First-principles data

| Formula | Symmetry | Case | Functional | Remark | Result | observed |
|---|---|---|---|---|---|---|
| GaAl2N2As | Imm2, #44 | - | r2SCAN | - | volume per atom 13.8 A^3/atom | - |
| tetragonal BaTiO3 | P4mm, #99 | - | HSE06 | - | calculated bandgap 3.33 eV | band gap 3.3 eV (perovskite, approximate) |
| ScMnCo | Amm2 | +1% biaxial strain in the (100) plane | PBE | doubtful | electronic density of states near the Fermi level (within about 0.4 eV) 1.117 states/eV per atom; spin polarization near E_F -1.61 %; maximum site-projected spin moment 2.289 μ_B; elastic strain energy 1.897 meV/atom; ⟨σ_∥⟩ (tension positive) 2.087 GPa | - |
| CdPbS2 | R3m, #160 | - | PBE+D3(BJ) | without LO-TO splitting | top zone-centre optical mode 277 cm-1 | - |
| PbAu2Se4 | I4_1/a, #88 | - | LDA | - | formation energy -0.17 eV/atom | - |
| fluorite CaF2 | - | (001) in-plane biaxial strain of -1% | HSE06@PBE | - | calculated smallest direct gap 9.822 eV | unstrained CaF2 (fluorite, Fm-3m): smallest direct gap 11.7 eV (single crystal, Γ15-Γ1 interband transition, above exciton peak, reflection spectra) |
| ZrCr2Pd9 | I4/mmm, #139 | - | PBE | - | magnetization M 0.00 μB/atom | - |
| Cs2FCl | R-3m, #166 | (0001) in-plane biaxial strain of +2.4% | r2SCAN | - | elastic strain energy 2.294 meV/atom; ⟨σ_∥⟩ (tension positive) 0.513 GPa | - |
| Pb2ZrTiO6 | Fm-3m | at 7.5 GPa | WC | - | calculated smallest direct gap 2.433 eV | - |
| RbCuTaN2 | P-4m2, #115 | - | PBE | - | electronic density of states near the Fermi level (within about 0.2 eV) 0.609 states/eV per atom | - |
| FePd6Au | P4/mmm, #123 | - | PBE | - | magnetization M 0.61 μB/atom | - |
| LiMg6CrO8 | P4/mmm | - | PBEsol+U | - | magnetization M 0.19 μB/atom | - |